Simulation summary

According to rev-vdW-DF2//r2SCAN+rVV10, the reaction MoCl5 → MoCl4* + Cl* (dissociative adsorption) on bare Ti(0001) (1.19 nm² cell) (remark: r2SCAN+rVV10 missed its lab check on barriers; its electronic state is in doubt; r2SCAN+rVV10's magnetism here may be an artefact) has an activation barrier (from the adsorbed state) of 0.08 eV, a transition-state energy (relative to the separated reactants) of -8.85 eV and a reverse barrier of 1.92 eV. At the r2SCAN+rVV10 level, the etch step (*Si)SiF3 + HF(g) → *SiH + SiF4(g) (HF breaking the last Si-Si back bond; once the site has reacted with 2 HF) on H-Si(110) surface with each top Si atom singly terminated (cell area 1.25 nm²) (remark: this method missed its lab check on barriers) shows an activation barrier (from the adsorbed state) of 1.54 eV and a transition-state energy (relative to the separated reactants) of 1.31 eV. According to rev-vdW-DF2//r2SCAN+rVV10, the reaction C6H4N3* + H2O → benzotriazole + OH* at a full inhibitor layer of benzotriazole (bound by benzotriazole + NH2* → C6H4N3* + NH3; 3.4 per nm²) on amorphous Si3N4 with 4.3 NH2 and 4.3 NH per nm² (1.16 nm² cell) (remark: r2SCAN+rVV10 missed its lab check on layers' densities and losses; its edge-sharing tetrahedra may be unusually reactive; one patch of a glass that a learned potential made; the saddle covers only part of the step; the slab has a lower form; the top comes before the co-reactant splits) has an activation barrier (from the adsorbed state) of 1.71 eV and a transition-state energy (relative to the separated reactants) of 1.13 eV. According to r2SCAN+rVV10, the reaction Si2H6 → SiH3* + SiH3* (dissociative adsorption) on TiN(100) surface without adsorbates (1.16 nm² supercell) (remark: this method missed its lab check on barriers) has an activation barrier (from the adsorbed state) of 0.30 eV, a transition-state energy (relative to the separated reactants) of -0.73 eV, a reverse barrier of 0.25 eV and an overall barrier (largest rise from any state to a later one) of 0.30 eV. At the r2SCAN+rVV10 level, the reaction BH3(g) → BH2* + H* (dissociative adsorption) at the two atoms of one dimer (bare Si and bare Si) on clean Si(001)-2×1 with a single Ge atom at the nearest non-bonded equivalent surface site (2.36 nm² supercell) (remark: this method missed its lab check on barriers) shows an activation barrier (from the adsorbed state) of 0.08 eV, a transition-state energy (relative to the separated reactants) of -2.10 eV and a reverse barrier of 0.03 eV. At the HSE06-D3(BJ)//r2SCAN+rVV10 level, the reaction AsH3(g) → AsH2* + H* (dissociative adsorption; AsH2 goes to the Si atom and H to the P atom) at the two atoms of one dimer (bare Si and bare P) on clean silicon (001) surface with a 2×1 reconstruction (2.36 nm² supercell) (remark: r2SCAN+rVV10 missed its lab check on barriers; its electronic state is in doubt; the adsorbed state is at another site) shows an activation barrier (from the adsorbed state) of 1.06 eV. At the r2SCAN+rVV10 level, the reaction O-H* + O-WF5* → (O)2WF4* + HF (later ligand exchange; following O-H* + WF6 → O-WF5* + HF; the grafted W is bonded to one O and one OH of the surface) on amorphous InGaZnO₄ with 6.9 OH/nm² (1.16 nm² supercell) (remark: this method missed its lab check on barriers; one patch of a glass that a learned potential made) shows an activation barrier of 0.91 eV and a reverse barrier (from the adsorbed products) of 0.69 eV. At the rev-vdW-DF2//r2SCAN+rVV10 level, the reaction benzaldehyde → benzaldehyde* (bound by its C and its O) on amorphous Al2O3 with 7.2 OH per nm² (1.11 nm² cell) (remark: r2SCAN+rVV10 missed its lab check on barriers; one patch of a glass that a learned potential made; the slab has a lower form) shows an activation barrier (from the adsorbed state) of 0.97 eV and a transition-state energy (relative to the separated reactants) of -0.11 eV. At the ωB97M-V//r2SCAN+rVV10 level, the reaction H* + H* → H2(g) (recombinative desorption) at two bonded surface atoms (Al-H and N-H) on otherwise clean AlN(11-20) (1.07 nm² cell) (remark: r2SCAN+rVV10 missed its lab check on barriers) shows an activation barrier of 1.71 eV and a reverse barrier (from the adsorbed products) of 1.02 eV. At the r2SCAN on r2SCAN+rVV10 geometries level, the reaction Si-H + NH3 → Si-NH2 + H2 of one molecule with one Si-H bond in a-SiCN:H (21 at.% H, Si₄₆N₃₂C₂₆H₂₈) (for the bond with the lowest-energy transition state found) (remark: barely checked against measurements; the glass is a bond-switching model; this glass's gap and easiest reactions may be those of defects; probably about 0.2 eV too low, to judge by coupled cluster on molecules) shows an activation barrier (from the molecule's lowest state beside the bond) of 1.02 eV. At the r2SCAN+rVV10 level, the reaction O-SiMe2(NMe2)* + O3 → O-SiMe(NMe2)(CH2-OOOH)* (oxidant's insertion; following O-H* + SiMe2(NMe2)2 → O-SiMe2(NMe2)* + HNMe2; the grafted Si is bonded to one O of the surface) on low-cristobalite SiO₂(101) with 4.9 single silanol groups per square nanometre (1.63 nm² supercell) (remark: not checked against measurements; an electron probably moves on adsorption; one determinant describes ozone poorly; the surface has already gained unpaired spins) shows an activation barrier (from the adsorbed state) of 0.97 eV. At the rev-vdW-DF2//r2SCAN+rVV10 level, the reaction BCl3 → BCl2* + Cl* (dissociative adsorption) on clean rhodium (111) surface (0.99 nm² supercell) (remark: r2SCAN+rVV10 missed its lab check on barriers; its electronic state is in doubt; r2SCAN+rVV10's magnetism here may be an artefact) shows an activation barrier (from the adsorbed state) of 0.07 eV, a transition-state energy (relative to the separated reactants) of -1.32 eV and a reverse barrier of 0.75 eV. At the r2SCAN+rVV10 level, the reaction O-H* + SiH4 → O-SiH3* + H2 on amorphous Si₂N₂O (1.7 NH₂/nm², 3.4 OH/nm², 3.4 NH/nm²) (surface cell area 1.18 nm²) (remark: this method missed its lab check on barriers; its edge-sharing tetrahedra may be unusually reactive; one patch of a glass that a learned potential made; the slab has a lower form) shows an activation barrier (from the adsorbed state) of 1.39 eV and a transition-state energy (relative to the separated reactants) of 1.08 eV. At the r2SCAN on r2SCAN+rVV10 geometries level, the reaction Si-C + H2O → Si-OH + H-C of one molecule with one Si-C bond in amorphous silicon oxycarbide with 9% C and no H (modelled as Si42C10O64) (at the bond with the lowest transition state found) (remark: barely checked against measurements; the glass is a bond-switching model; probably about 0.2 eV too low, to judge by coupled cluster on molecules) shows an activation barrier (from the molecule's lowest state beside the bond) of 0.77 eV. According to RPBE//r2SCAN+rVV10, the reaction CH3(g) + H* → CH4(g) (abstraction by a radical) at a surface Si atom on H-covered 4H-SiC(112̄0) (1.07 nm² supercell) (remark: r2SCAN+rVV10 missed its lab check on barriers) has an activation barrier (from the adsorbed state) of 0.18 eV, a transition-state energy (relative to the separated reactants) of 0.23 eV, a reverse barrier (from the adsorbed products) of 1.13 eV and an overall barrier (largest rise from any state to a later one, desorption included) of 0.23 eV. According to ωB97M-V//r2SCAN+rVV10, the reaction EtOH → OEt* + H* (by O-H scission; EtOH = ethanol) on amorphous Ta2O5 with 4.7 OH per nm² (1.27 nm² cell) (remark: r2SCAN+rVV10 missed its lab check on barriers; a lower path may exist; one patch of a glass that a learned potential made; the slab has a lower form) has an activation barrier (from the adsorbed state) of 0.88 eV and a transition-state energy (relative to the separated reactants) of -0.37 eV. According to r2SCAN on r2SCAN+rVV10 geometries, the reaction Hf-N + H2O → Hf-OH + H-N of one molecule with one Hf-N bond in a-Hf₂Si₂O₅N₂ (at one 2.08 Å bond picked for a low transition state and for a low product, with the attacked Hf bonded to 3 N and 2 O, and the leaving N to 1 Si and 2 Hf at angles of 97° and 117° to the bond) (remark: barely checked against measurements; a learned potential made the glass; other bonds change too; probably about 0.2 eV too low, to judge by coupled cluster on molecules; the search is unsure in glasses with a metal; includes the molecule's move from another atom, where it may react more easily; the attacked bond doesn't fully break) has an activation barrier (from the molecule's lowest state beside the bond) of 0.15 eV. According to optB88-vdW//r2SCAN+rVV10, the reaction C3H7O* → C3H6 + O* + H* at a full inhibitor layer of isopropanol (bound by iPrOH → C3H7O* + ½ H2; 3.8 per nm²) on bare Ru(0001) (1.57 nm² cell) (remark: r2SCAN+rVV10 missed its lab check on layers' densities and losses; the saddle may be that of another motion) has an activation barrier of 1.11 eV. According to RPBE//r2SCAN+rVV10, the reaction SnCl4(g) + H* → SnCl3* + HCl(g) (exchange with a surface group; the two bonds swap partners) at a surface Ge atom on H-covered Ge(111) (1.25 nm² cell) (remark: not checked against measurements; a lower path may exist) has an activation barrier (from the adsorbed state) of 1.75 eV, a transition-state energy (relative to the separated reactants) of 1.97 eV, a reverse barrier (from the adsorbed products) of 1.97 eV and an overall barrier (largest rise from any state to a later one, desorption included) of 1.97 eV. At the RPBE//r2SCAN+rVV10 level, the reaction Ru(EtCp)(NC4H4) → Ru(EtCp)* + NC4H4* (Ru(EtCp)(NC4H4) = (ethylcyclopentadienyl)(pyrrolyl)ruthenium) on bare Cu(111) (0.88 nm² cell) (remark: r2SCAN+rVV10 missed its lab check on barriers; a lower, reacted state exists; crowded by its periodic images) shows an activation barrier (from the adsorbed state) of 1.61 eV. According to HSE06-D3(BJ)//r2SCAN+rVV10, the reaction OH* + CF3COOH → O2CCF3* + H2O (surface group's replacement) on monoclinic ZrO₂(1̄11) ALD starting surface with 4.5 bridging hydroxyls (OH) per nm² (1.33 nm² supercell) (remark: not checked against measurements; a barrierless path may exist; a higher saddle may lie on the way; a lower path may exist; the product isn't quite the equation's; the saddle covers only a later part of the step) has an activation barrier (from the start of the path) of 0.11 eV, a transition-state energy (relative to the separated reactants) of -1.66 eV, a reverse barrier (from the adsorbed products) of 0.31 eV and an overall barrier (largest rise from any state to a later one, desorption included) of 0.93 eV. According to ωB97M-V//r2SCAN+rVV10, the ligand transfer F* + AlCl(CH3)2 → CH3* + AlFCl(CH3), which hands CH3 to a top Al atom (originally bonded to 5 F) on α-AlF₃(011̄2) at its fivefold-coordinated site (1.92 nm² supercell) (remark: r2SCAN+rVV10 missed its lab check on barriers; a higher saddle may lie on the way; the saddle may be that of another motion) has an activation barrier (from the adsorbed state) of 0.71 eV, a transition-state energy (relative to the separated reactants) of -1.43 eV, a reverse barrier (from the adsorbed products) of 0.52 eV and an overall barrier (largest rise from any state to a later one, desorption included) of 2.98 eV. At the HSE06-D3(BJ)//r2SCAN+rVV10 level, the reaction O-H* + MoO2(acac)2 → O-MoO(OH)(acac)2* (MoO2(acac)2 = bis(acetylacetonato)dioxomolybdenum) on amorphous TiO₂ with 4.1 OH/nm² (surface cell area 1.46 nm²) (remark: r2SCAN+rVV10 missed its lab check on barriers; a higher saddle may lie on the way; a lower path may exist; a lower, reacted state exists; one patch of a glass that a learned potential made) shows an activation barrier (from the adsorbed state) of 1.38 eV. At the RPBE//r2SCAN+rVV10 level, the etch step *GaCl + *N + HF(g) + HF(g) → *GaCl-F + *N-H + HF(g) (HF splitting its H-F bond over GaCl and N, with a second HF as the proton's relay) on GaN(0001), with three Cl for every four top Ga atoms (at a site where one N atom starts bonded to Ga at 1.93, Ga at 1.94, Ga at 1.95, Ga at 1.98 Å, 1.05 nm² cell) (remark: not checked against measurements; a higher saddle may lie on the way; other bonds change too; the polar slab has an unscreened field; the saddle covers only a later part of the step) shows an activation barrier (from the adsorbed state) of 1.95 eV, a transition-state energy (relative to the separated reactants) of 2.25 eV and an overall barrier (largest rise from any state to a later one, desorption included) of 2.25 eV.